Simulation summary

## gadolinium gold antimonide (GdAuSb₂) in P4/nmm, no. 129
PBE results
theoretical band gap: 0.0 eV

## LiFe2Tl in P63/mmc
PBEsol results
formation enthalpy: 0.4 eV/atom